Calculated properties

At the rev-vdW-DF2 level, Ir(cyclo[C(CH$_2$)CHCHCHCH])/Ir(111) shows a net Bader charge of the adsorbate of 0.15 e, a work-function difference between the surface with and without the adsorbate, one adsorbate per 1.03 nm² of -1.39 eV and a top harmonic vibrational frequency of the adsorbed species of 3159 cm-1. According to RPBE on r2SCAN+rVV10 geometries, K adatom on a free-standing 1H-WSe$_2$ monolayer with a V_Se2 column vacancy (top and bottom Se of the same column missing) (remark: not checked against measurements; the top is a crossing of two electronic states; the highest hop lies on one face, not in the crossing) has a cross-layer diffusion barrier starting at the landing site of 6.64 eV.